DFT results

[HSE06] 3C-SiC in F-43m, Co on Si's site, net spin 3 μB at charge 0 and 4 μB at charge -1, in a metastable form at charge 0 (remark: the spin is unsure): transition level above valence band (0/-1) = 0.94 eV, transition level below conduction band (0/-1) = 1.28 eV
[HSE06] hafnium zirconate (HfZrO4) in Pc, monoclinic, La-La pair (La_Hf–La_Zr), an ordered alloy, in its lowest form at each charge (remark: the pair may not be bound; its two charges lie on unlike sites or axes; not checked against measurements): transition level above valence band (0/-2) = 1.17 eV, pressure coefficient of the transition level's height above the valence band (0/-2) = 0 meV/GPa, pressure coefficient of the transition level's depth below the conduction band (0/-2) = 11 meV/GPa
[r²SCAN with HSE06 band edges] Al7BN8 in Cm, monoclinic, Cr in an interstitial position (Cr_i), an ordered alloy (remark: a lower state may be missing; less sure for a partly filled d or f shell; a charge may not be stable; the host's gap may be too narrow): transition level above valence band (-1/-2) = 4.51 eV, transition level below conduction band (-1/-2) = 0.58 eV, transition level above valence band (-2/-3) = 4.52 eV, transition level below conduction band (-2/-3) = 0.56 eV
[r²SCAN+rVV10 on r²SCAN geometries] added Ag atom in a-Si4O5N2, mean over cells' lowest sites (remark: not checked against measurements; a learned potential made the glass; charge or spin leaves the guest in some cells; inside a band): transition level above valence band (+2/+1) = -0.66 eV
[HISS] elemental silicon (Si), Sb-Si pair (Sb_Si–Si_i), net spin 1 μB at charge +2 and 0 μB at charge +1 (remark: it has rearranged away from the named sites; the pair isn't bound at some charges; this method missed its lab check): transition level above valence band (+2/+1) = 0.49 eV, transition level below conduction band (+2/+1) = 0.92 eV
[r²SCAN with HSE06 band edges] orthorhombic perovskite lead zirconium oxide in Pbam, orthorhombic, Fe incorporated on the Zr sublattice (Fe_Zr) (remark: less sure for a partly filled d or f shell; a charge may not be stable; the host's gap is unsure; this method missed its lab check): transition level above valence band (-3/-4) = 3.70 eV, transition level below conduction band (-3/-4) = 0.16 eV
[r²SCAN with HSE06 band edges] luzonite Ga3AlAs4 in P-43m, cubic, Mg in an interstitial position (Mg_i), an ordered alloy (remark: a lower state may be missing; the guest may have taken a host atom's site): transition level above valence band (+2/0) = 1.14 eV, transition level below conduction band (+2/0) = 0.54 eV
[HSE06] α-aluminium oxide, Mg-Cu pair (Mg_Al–Cu_i), in its lowest form at each charge (remark: not checked against measurements): transition level above valence band (+1/0) = 3.31 eV, pressure coefficient of the transition level's height above the valence band (+1/0) = -1 meV/GPa, pressure coefficient of the transition level's depth below the conduction band (+1/0) = 52 meV/GPa
[DD-RSH-CAM] Al8SbAs7 in F-43m, cubic, Rh incorporated on the Al sublattice (Rh_Al), an ordered alloy, on the 16e site with 3 As + 1 Sb neighbours at a mean 2.49 Å (remark: less sure for a partly filled d or f shell): transition level above valence band (+1/0) = 0.50 eV, transition level below conduction band (+1/0) = 1.28 eV, transition level above valence band (0/-1) = 1.13 eV, transition level below conduction band (0/-1) = 0.65 eV
[r2SCAN] aluminium nitride (AlN), Sc-H pair (Sc_Al–H_i), net spin 0 μB at charge +1 and 1 μB at charge 0, in a metastable form at charge +1 (remark: one charge is never the lowest (negative U); this method missed its lab check): transition level above valence band (+1/0) = 3.11 eV, transition level below conduction band (+1/0) = 1.80 eV
[HSE06] alpha-quartz silicon dioxide, B-Ge pair (B_Si–Ge_Si), net spin 1 μB at charge -2 and 0 μB at charge -3, in a metastable form at charge -2 (remark: it has rearranged away from the named sites; one charge is never the lowest (negative U); the pair isn't bound at some charges; an unsure charge correction): transition level above valence band (-2/-3) = 5.23 eV, transition level below conduction band (-2/-3) = 2.59 eV
[HISS] gallium(III) arsenide (GaAs), Zn-vacancy pair (Zn_Ga–V_As), net spin 1 μB at charge -1 and 0 μB at charge -2 (remark: one charge is never the lowest (negative U); this method missed its lab check): transition level above valence band (-1/-2) = 1.33 eV, transition level below conduction band (-1/-2) = 0.38 eV
[HSE06] InAl3P4 in P-43m, cubic, Au in an interstitial position (Au_i), an ordered alloy (remark: a lower state may be missing; spin-orbit coupling matters here, and is left out; less sure for a partly filled d or f shell; the host's gap may be too narrow; this method missed its lab check): transition level above valence band (+1/0) = 1.79 eV, transition level below conduction band (+1/0) = 0.61 eV, transition level above valence band (0/-1) = 2.10 eV, transition level below conduction band (0/-1) = 0.31 eV
[DD-r²SCAN] monoclinic zirconium oxide, Ag incorporated on the Zr sublattice (Ag_Zr), net spin 1 μB at charge 0 and 0 μB at charge -1 (remark: one charge is never the lowest (negative U); the same atoms are lower as another defect): transition level above valence band (0/-1) = 1.50 eV, transition level below conduction band (0/-1) = 4.51 eV
[HSE06] monoclinic arsenic(III) selenide in P21/c, monoclinic, Cr incorporated on the As sublattice (Cr_As), on the 4e site with 3 Se neighbours at a mean 2.42 Å (remark: less sure for a partly filled d or f shell; a charge may not be stable; this method missed its lab check): transition level above valence band (+1/0) = 0.05 eV, transition level below conduction band (+1/0) = 1.99 eV
[HSE06] MgZnSe2 in P-4m2, tetragonal, Ti incorporated on the Mg sublattice (Ti_Mg), an ordered alloy (remark: less sure for a partly filled d or f shell; the host's gap may be too narrow; this method missed its lab check): transition level above valence band (+2/+1) = 0.52 eV, transition level below conduction band (+2/+1) = 2.43 eV, transition level above valence band (+1/0) = 1.79 eV, transition level below conduction band (+1/0) = 1.15 eV